First-principles data

compound; case; theory; remark; quadrupole coupling C_Q of ¹⁷O [MHz]
InGaZnO4 quenched into the amorphous state at 3 K ps⁻¹; "O atom (bonded to 2 In and 2 Zn; 3.24 Å from the defect) at interstitial H (charge +1; as a hydroxyl; nearest metals Ga at 2.5 Å, Zn at 2.7 Å, Zn at 2.7 Å, In at 2.8 Å and Zn at 2.8 Å)"; HSE06 on r2SCAN geometries; "such values missed their lab check; a learned potential made the glass; the sign means little, as η is near 1"; 1.46